At the TASK level, Y2GaAlN4 [C2/m] (remark: doubtful) shows an average electron effective mass of 0.38 m_0.